Computed values

orthorhombic titanium disilicide [Fddd], Os at an interstitial site | r²SCAN | Bader charge of Os: -2.76 e | magnetic moment of Os: 0 μB | relaxation volume: 27.4 Å³ | shortest Os-Si distance: 2.23 Å | shortest Os-Ti distance: 2.58 Å
cubic nickel disilicide [Fm-3m], Os diffusion by exchange with a vacancy, substitutional on the Ni site, paired with V_Ni | r²SCAN | Bader charge of Os (in the lowest state): -1.83 e | magnetic moment of Os (in the lowest state): 0 μB | relaxation volume (in the lowest state): -1.0 Å³ | shortest Os-Si distance (in the lowest state): 2.42 Å
hexagonal rhenium [P63/mmc], substitutional Os atom | r²SCAN | Bader charge of Os: -0.49 e | magnetic moment of Os: 0 μB | relaxation volume: -0.8 Å³ | shortest Os-Re distance: 2.73 Å